DFT results

| formula | space group | method | calculated band gap [eV] |
|---|---|---|---|
| Pb2ZnS2Se | Cmc21 | GW (G0W0 from r²SCAN) | 1.53 |